Calculated properties

single Cr_ad on bare, dimerized Si(100) (buckled, p(2×2)) by r2SCAN+rVV10 (remark: probably depends on the cell's size) → minimum adatom–Si distance at the TS of the lowest-barrier hop 2.54 Å, adatom z coordinate at the saddle point of the easiest hop, with the clean surface's topmost atom at z = 0 0.54 Å, Bader charge at the saddle point for the most favorable hop 0.71 e, adatom spin moment magnitude (Hirshfeld) at the lowest-barrier hopping saddle point 4.35 Bohr magnetons